| crystal | symmetry | system | method | remark | mass-weighted lattice relaxation ΔQ between the +1 and 0 charge states [amu^½ Å] | max. atomic displacement, +1/0 [Å] |
|---|---|---|---|---|---|---|
| quartz (SiO₂) | #154 | Fᵢ–Hf_Si, M_tot = 0 μ_B at q = +1, M_tot = 1 μ_B at q = 0, metastable state at q = 0 | DD-r2SCAN | it has rearranged away from the named sites; the same atoms are lower as another defect | 19.65 | 1.36 |